- SnZn4La2Ge3 (C222, No. 21), aluminum-for-germanium substitution (4-fold site), 1 in 9: PET-MAD-S 1.6 (machine-learned potential) energy of substitution -0.31 eV